{"formula": "GeS", "case": "free-standing 2D crystal", "xc": "LDA", "ionization potential [eV]": 4.53}
{"formula": "alpha-LiAlO₂", "sg": "R3̄m, No. 166", "case": "(112̄0)-oriented surface, 11.2 Å film", "xc": "PBE+D3(BJ)", "ionization potential [eV]": 5.83}